Simulation summary

Calculations on PrYCu2O2S2 in P4mm with DFT-r2SCAN yield an E_f of -2.19 eV atom⁻¹. With DFT-r2SCAN, we obtain for Hf2NbRu5B2 in P4/mbm an E_f of -0.71 eV atom⁻¹. With DFT-r2SCAN, we obtain for CaAg6Sn2 in P4/mmm an E_f of -0.13 eV atom⁻¹. With r²SCAN+rVV10, we obtain for K₄RbBr₅ in No. 139 an E_f of -1.98 eV atom⁻¹. Calculations on Fe₇Sb₁₀O₁₈Cl₈ in No. 2 with r²SCAN+U+rVV10 yield an E_f of -1.45 eV atom⁻¹. Calculations on VNi15Ge4 in P4/mmm with DFT-r2SCAN yield an E_f of -0.24 eV atom⁻¹. With DFT-r2SCAN, we obtain for Y₆Si₂AsS₃ in No. 12 an E_f of -1.77 eV atom⁻¹. With DFT-r2SCAN, we obtain for SnTh₃C in No. 63 an E_f of -0.49 eV atom⁻¹.